Calculated properties

[r²SCAN] FeCo₁₄Ir (space group Amm2, orthorhombic): sizes of spin moments (with spin-orbit coupling, Fe) = 2.98 μB, sizes of spin moments (with spin-orbit coupling, Co) = 1.93 μB, sizes of spin moments (with spin-orbit coupling, Ir) = 0.71 μB, net spin moment (with spin-orbit coupling) = 28.75 μB per formula unit
[r²SCAN] Sc4Ag3Au (space group P4/mmm): interband ε2 (0.5 eV) = 70, interband ε2 (0.75 eV) = 19, interband ε2 (1 eV) = 7.9, interband ε2 (1.25 eV) = 6.7, interband ε2 (1.5 eV) = 7.1, interband ε2 (2 eV) = 5.4
[r²SCAN] Nb₅Mo (space group P4/mmm, tetragonal): bulk modulus = 188 GPa
[r²SCAN] ZnTi₄N₂S (space group P6̄m2, hexagonal): electrons per atom (filled shells, S 3p) = 4.6, band centre from the Fermi level (filled shells, S 3p) = -5.66 eV